First-principles data

low-cristobalite SiO₂(101) (single-silanol coverage: 4.9 nm⁻²), band of the O-H stretch of OH bonded to Hf (the 3rd highest in wavenumber of 3 such; one mode per cell) at the reacting site before the step Hf-O-H* + ZnEt2 → Hf-O-ZnEt* + C2H6 (earlier: HfCl4 binds at O-H and loses Cl as HCl, then H2O replaces the grafted group's Cl with OH, releasing HCl (three times)), A_cell = 1.6 nm² by r2SCAN+rVV10 (remark: such values missed their lab check in r2SCAN+rVV10) → band position (harmonic approximation) 3807 cm⁻¹, anharmonic vibrational frequency in the Morse approximation 3623 cm⁻¹, harmonic vibrational frequency upon H-to-D isotopic substitution 2771 cm⁻¹